Simulation summary

r2SCAN with HSE06 band edges run on yttrium oxide fluoride in P2_1/c, point defect V_O (remark: further charges may be stable) finished: unpaired electrons (charge +2) = 0.00, unpaired electrons (charge +1) = 1, unpaired electrons (charge 0) = 0.00, unpaired electrons (charge -1) = 1, unpaired electrons (charge -2) = 0.00
r2SCAN+rVV10 with HSE06 band edges run on GaMgAgSe3 in Cm, point defect Ag_Mg, under the most favorable growth conditions for the defect finished: formation energy with Fermi level at valence band top (charge +1) = 1.24 eV, formation energy with Fermi level at valence band top (charge 0) = 0.41 eV, formation energy with Fermi level at valence band top (charge -1) = 0.70 eV
r²SCAN run on Zr13S24 in P-1 finished: volume = 23.0 Å³ per atom
r2SCAN+U run on monoclinic lithium hexafluorotitanate(III), (310) slab, terminated by Li over Li2F3, 3 F, Li and LiF2 finished: outer atoms move out from slab middle (Li) = -0.65 Å
r²SCAN run on GaLaOSe2 in Pca2_1, (100) slab, terminated by half a plane of La2Se2 over Se, from the bulk band edges finished: electron affinity = 2.84 eV
r2SCAN with HSE06 band edges run on scandium tellurate in P4_2/mnm, point defect Mg_Sc, under the most favorable growth conditions for the defect (remark: further charges may be stable) finished: formation energy with Fermi level at valence band top (charge 0) = 1.52 eV, formation energy with Fermi level at valence band top (charge -1) = 2.33 eV
r2SCAN with HSE06 band edges run on Mg3MoN4 in Pmn21, Li on Mg's site, site 2a at 0 0.16 0 (remark: further charges may be stable) finished: transition level above valence band (0/-1) = 0.81 eV, transition level below conduction band (0/-1) = 3.45 eV
r²SCAN run on Ba2Si5N8 in Pmn2_1, (100) slab, terminated by half a plane of Si2N4 over Ba2Si3N4 finished: filled surface states above valence top = 0.17 eV, empty surface states below conduction bottom = 0.51 eV, tensile surface stress averaged over directions = -0.2 N/m
r²SCAN run on L12 TaRh3 in Pm-3m, (100) surface, ending in half a plane of Rh over TaRh finished: work function = 4.20 eV
r2SCAN+rVV10 with HSE06 band edges run on 2H-MoS2 in P63/mmc, Ru on Mo's site finished: transition level above valence band (+2/+1) = 0.01 eV, transition level below conduction band (+2/+1) = 1.46 eV, transition level above valence band (+1/0) = 0.54 eV, transition level below conduction band (+1/0) = 0.93 eV, transition level above valence band (0/-1) = 1.26 eV, transition level below conduction band (0/-1) = 0.21 eV
HSE06 run on β-trisilicon tetranitride in P6_3/m, B_Si–Mg_Si complex finished: metastable transition level above valence band (0/-1) = 1.08 eV, metastable transition level below conduction band (0/-1) = 4.70 eV, metastable transition level above valence band (-1/-2) = 1.06 eV, metastable transition level below conduction band (-1/-2) = 4.72 eV
r²SCAN run on BeP2 in C2/c, (001) surface, ending in BeP over 2 P finished: filled surface states above valence top = 0.41 eV, tensile surface stress averaged over directions = 0.9 N/m
HSE06 run on CaP4 in P2_1/c, (001) slab, terminated by P over P and P, from the bulk band edges finished: ionization energy = 5.45 eV
r²SCAN run on monoclinic HfO2 in P21/c, interstitial N next to interstitial N (remark: the host may rearrange around N_i–N_i(-4); N_i–N_i(-4) may not be converged) finished: metastable transition level above valence band (-3/-4) = 3.02 eV
HSE06 run on In5AgTe8 in P-42m, (103) slab, terminated by 2 Te over In, from the bulk band edges finished: ionization energy = 5.68 eV
r²SCAN run on MoW in P4/nmm, (101) slab, terminated by half a plane of Mo over MoW finished: surface energy = 3.49 J/m²
r²SCAN run on dirhodium trioxide(II), point defect V_O[0], Wyckoff 4c, x = 0, y = 0.55, z = 0.25, oxygen-rich finished: formation energy = 2.94 eV
r2SCAN with HSE06 band edges run on indium tellurate in P321, point defect Mg_In, 3f site at (0.71, 0, 0.5) (remark: further charges may be stable) finished: transition level above valence band (0/-1) = 1.29 eV, transition level below conduction band (0/-1) = 1.80 eV
r²SCAN run on MnBaAsF in P4/nmm, (112) slab, terminated by BaAs over Mn2F2 finished: empty surface states below conduction bottom = 0.15 eV, tensile surface stress averaged over directions = 0.0 N/m
HSE06 run on θ-aluminum(III) oxide in C2/m, point defect Hf_Al finished: transition level above valence band (+1/0) = 5.65 eV, transition level below conduction band (+1/0) = 0.91 eV, transition level above valence band (0/-1) = 5.82 eV, transition level below conduction band (0/-1) = 0.75 eV
r2SCAN+rVV10 run on monoclinic caesium tin chloride, (011) slab, terminated by Cl over Sn, Cl and Sn finished: outer atoms move out from slab middle (Cl) = 0.04 Å
r2SCAN+rVV10 with HSE06 band edges run on KDyS2 in R-3m, Ba on K's site, in the growth that favours it most finished: formation energy with Fermi level at valence band top (charge +1) = -2.60 eV, formation energy with Fermi level at valence band top (charge 0) = 0.55 eV
r²SCAN run on Ti8Mo2Ir in C2/m, Mo and Ti on each other's sites, charge: 0 finished: energy to exchange two nearby atoms = -0.07 eV
r2SCAN with HSE06 band edges run on LiH in Fm-3m, Ca on Li's site (remark: further charges may be stable) finished: unpaired electrons (charge +1) = 0.00, unpaired electrons (charge 0) = 1